Q: What does LAK on r²SCAN geometries give for an O atom (bonded to 1 In and 2 Ga; 3.11 Å from the defect) at an O vacancy holding two H (charge +2; as one H on metal and a hydroxyl; the missing O was bonded to 2 Ga; nearest metals Ga at 1.8 Å, Ga at 2.0 Å, Ga at 2.7 Å, In at 3.3 Å and In at 3.5 Å) in non-crystalline In-Ga oxide of metal composition In:Ga = 1:2 (remark: such values missed their lab check; a learned potential made the glass)?
A: The ¹⁷O quadrupole coupling C_Q (eQV_zz/h) is 4.91 MHz.

Task: estimate the r²SCAN+rVV10 result for adsorbed Re cluster of size n = 4 on Ti(0001) (lowest-lying isomer found, unreacted with the support) (remark: this method missed its lab check; the slab's magnetism may be an artefact).
Answer: island binding energy per atom with respect to well-separated adatoms (> 0 if bound) 0.55 eV, binding energy of one atom to the rest of the adsorbed cluster, relative to an isolated adatom (positive if bound) 1.14 eV, ΔE per atom relative to bulk metal 1.20 eV, average energy per atom needed to remove all atoms of the cluster from the surface to vacuum as free atoms 6.76 eV and reaction energy for dissociation into adsorbed fragments of 2 and 2 atoms 1.34 eV

Q: What does r²SCAN on r²SCAN+rVV10 geometries give for a surface Ir atom (bonded to 9 Ir, and to 2 C of the adsorbate; 1.0 Å below the adsorbate-free surface's top heavy atom) beside intact adsorbed CpH on Ir(111)-(2×2) with 0.25 ML of O in fcc sites (θ = 0.98 nm⁻²) (remark: a bond of the surface opens)?
A: The atoms-in-molecules (AIM) charge on Ir in the ground state is 0.06 e and the final-state Bader charge of Ir, including the core-hole charge is -0.10 e.

Task: estimate the HSE06 hybrid DFT result for a Ga$_{\mathrm{Hf}}$-V$_{\mathrm{O}}$ pair in HZO [Pc, #7] (O position, neighbour shell 2 Hf + 1 Zr averaging 2.11 Å, spin moment 1 μB at q = 0, 0 μB at q = -1) (remark: one charge is never the lowest (negative U); one vibration describes it poorly; such values missed their lab check).
Answer: electron–phonon coupling strength (Huang–Rhys factor) in charge state 0, from the geometry of charge state -1 67, energy of the effective phonon mode at charge 0, 1D configuration coordinate for the 0/-1 transition 23 meV, electron–phonon coupling strength (Huang–Rhys factor) in charge state -1, from the geometry of charge state 0 74, energy of the effective phonon mode at charge -1, 1D configuration coordinate for the 0/-1 transition 19 meV and emission bandwidth at 0 K for electron capture by a center of charge 0 0.44 eV

Q: What does ωB97X-D3(BJ) give for the product complex of the gas-phase ligand exchange WH3Cl2 + SiH4 → WH4Cl + SiH3Cl (doublet)?
A: The scissile W–Cl bond distance is 3.94 Å, the W-Cl MBO (bond broken on reaction) is 0.04, the scissile Si–H bond distance is 2.92 Å, the Si-H MBO (bond broken on reaction) is 0.00, the r(W–H) for the bond made in the reaction is 1.68 Å and the MBO(W–H) for the bond formed during the reaction is 0.94.

Q: What does TASK on r²SCAN geometries give for V-doped Si$_{3}$Ge (P-4m2, 2.08% of Si sites substituted, 7.5×10²⁰ cm⁻³) (ordered alloy, periodic neutral dopants, site beside 2 Si and 2 Ge, undoped r2SCAN lattice, site symmetry mm2, no SOC) (remark: not checked against measurements; another form is close in energy, and other methods may prefer it)?
A: The mean position of the majority-spin V d resonance in the conduction band with respect to the valence band top is 1.27 eV, the bottom of the majority-spin V d level in the conduction band, above the valence band edge is 1.03 eV, the top of the V d level for majority spin inside the conduction band, VBM-referenced is 1.71 eV, the majority-channel occupation of the conduction-band V d level is 0.0 % and the V contribution to the V d level in the conduction band, majority-spin channel is 50 %.

Q: What does r²SCAN+rVV10 give for an O atom (in CHO2; bonded to C, and to Ga of the surface; one of 2 alike) of reacted HCOOH (split into CHO2 (on Ga) and H (on N)) on bare GaN(10-10) (coverage 1.01 per nm²) (remark: other products may be lower)?
A: The O–C bond length is 1.25 Å, the O–Ga bond length to the surface is 1.97 Å and the perpendicular height above the outermost heavy atom of the adsorbate-free substrate is 1.8 Å.

Task: estimate the PBEsol on HSE06 geometries result for a B$_{\mathrm{Si}}$-Te$_{\mathrm{Si}}$ pair in silicon (charge 0, spin 1/2, about Cs symmetry, nucleus: Si with 4 Si at 2.36 Å, 5.8 Å from the atom with the most spin, mean of 2 alike) (remark: the cell is far too small for this state; sensitive to the k-mesh).
Answer: local spin population from Voronoi analysis 0.006 electrons

Q: What does CCSD(T)//ωB97X-D3(BJ) give for the gas-phase dissociative ionization e⁻ + BMe2(CH2SiMe3) → BMe2 + CH2SiMe3⁺ (rearranged) + 2 e⁻ (remark: not checked against measurements)?
A: The thermochemical threshold E$_{th}$(0 K) is 11.03 eV.

Task: estimate the r2SCAN meta-GGA result for a Zn atom (bonded to 3 O and 1 H; to 4 O without the defect; 1.84 Å from the defect) at an O vacancy holding one H (charge -1; as H on metal; the missing O was bonded to 2 Ga and 2 Zn; nearest metals Ga at 1.7 Å, Zn at 2.1 Å, Ga at 2.3 Å, Zn at 2.4 Å and Zn at 2.8 Å) in non-crystalline Ga-Zn oxide of metal composition Ga:Zn = 1:1 (remark: not checked against measurements; a learned potential made the glass; it may ionize in a larger cell; metals trap two of the electrons; without the cell's charged background, about 0.2 eV higher per unit of positive charge; with the core hole its sign may differ).
Answer: Zn 1s binding energy shift without final-state effects, relative to the Zn average in the defect-free film 0.14 eV and Zn 1s BE shift (initial state only, same atom, defective minus pristine) 0.68 eV

Q: What does PBEsol (partly with r²SCAN force constants) + T-matrix and Boltzmann transport give for Cr on C's site in 3C-SiC [F-43m] (charge +2, 2 unpaired electrons, Cr relaxed off the site, like an interstitial beside a vacancy, no free-carrier scattering, 1e20 defects/cm³) (remark: the same calculation in r2SCAN missed its lab check on dopants that give free carriers; the defect's scattering is probably a little low; leaves out scattering by the defect's spin or reorientation; from a small supercell, whose images affect the defect strongly; the force constants are rough; sensitive to a small gap between the defect's levels)?
A: The mean phonon scattering rate at 2 THz due solely to defect-induced IFC changes is 2.4 ns⁻¹, the mean phonon scattering rate at 3 THz due solely to defect-induced IFC changes is 40 ns⁻¹, the mean phonon scattering rate at 4 THz due solely to defect-induced IFC changes is 250 ns⁻¹, the mean phonon scattering rate at 6 THz due solely to defect-induced IFC changes is 250 ns⁻¹, the mean phonon scattering rate at 8 THz due solely to defect-induced IFC changes is 220 ns⁻¹ and the mean phonon scattering rate at 12 THz due solely to defect-induced IFC changes is 220 ns⁻¹.

Task: estimate the PBE0-D3(BJ)/SMD//B3LYP-D4 with no outer waters result for the aqueous conversion of [WCl(OH)4(H2O)]⁻ (octahedral, triplet) to [WOCl(OH)2(H2O)]⁻ (trigonal bipyramidal, singlet) (balanced by liquid water) (remark: not checked against measurements).
Answer: standard Gibbs energy change (ΔG°, 25 °C) 44.9 kJ/mol